Computed values

r²SCAN+U+rVV10 run on Nb2ZrMnCs2O6F6 (#12) finished: maximum atomic magnetic moment μ_max = 4.23 μB, spontaneous magnetization = 0.00 T, energetic preference for ferromagnetism over the lowest-lying alternative ordering = -0.7 meV per magnetic atom
DFT-HSE06 run on In2AsP (#115) finished: formation energy per atom = -0.34 eV per atom